Calculated properties

When the ion-pair process e⁻ + SnF<sub>4</sub>(PH<sub>3</sub>) → [SnF<sub>4</sub>]⁻ + [PH<sub>3</sub>]⁺ + e⁻ (gas phase) is calculated with PBE0-D3(BJ)//ωB97X-D3(BJ) (remark: not checked against measurements), the thermodynamic threshold (T = 0 K) is 7.84 eV.